Computed values

SiTe2 (space group Ibam, #72) by r²SCAN+rVV10 → atomic volume 34.6 Å^3/atom
Ti4ZnGa5 (space group P4/m) by r2SCAN → atomic volume 15.3 Å^3/atom
MgCdGe2P4 (space group I-4) by r²SCAN+rVV10 → atomic volume 22.0 Å^3/atom
GeSe2 (space group P-3m1, #164) by optB86b-vdW → atomic volume 23.0 Å^3/atom
Y3FeO6 (space group Cmc21) by r²SCAN+U → atomic volume 13.3 Å^3/atom
HfTaC2 (space group R-3m, #166) by r2SCAN → atomic volume 11.7 Å^3/atom
PaZrTc2 (space group P21/m, #11) by r2SCAN → atomic volume 19.0 Å^3/atom
Zn3Al2Se6 (space group C2, #5) by r²SCAN+rVV10 → atomic volume 23.3 Å^3/atom